{"formula": "AgAlO2", "sg": "Pna21", "xc": "r2SCAN meta-GGA", "modulus of rigidity [GPa]": 32, "Young modulus [GPa]": 88}
{"formula": "Al3Au2La", "sg": "C2/m", "xc": "r2SCAN meta-GGA", "modulus of rigidity [GPa]": 50, "Young modulus [GPa]": 130}
{"formula": "La3Pd6Ga2", "sg": "Im-3m", "xc": "r2SCAN meta-GGA", "modulus of rigidity [GPa]": 38, "Young modulus [GPa]": 98}
{"formula": "MgCoZrP3O12", "sg": "R3c", "xc": "r2SCAN+U", "modulus of rigidity [GPa]": 42, "Young modulus [GPa]": 111}
{"formula": "Ba2V3O9H", "sg": "P21/m", "xc": "r2SCAN+U", "modulus of rigidity [GPa]": 40, "Young modulus [GPa]": 102}
{"formula": "Bi2CuSe4O12", "sg": "P21/c", "xc": "r2SCAN meta-GGA", "modulus of rigidity [GPa]": 20, "Young modulus [GPa]": 52}
{"formula": "ZnNd4Te3", "sg": "Pm-3m", "xc": "r2SCAN+rVV10", "modulus of rigidity [GPa]": 32, "Young modulus [GPa]": 82}
{"formula": "SnAl2Ga3La3O14", "sg": "P321", "xc": "r2SCAN meta-GGA", "modulus of rigidity [GPa]": 50, "Young modulus [GPa]": 135}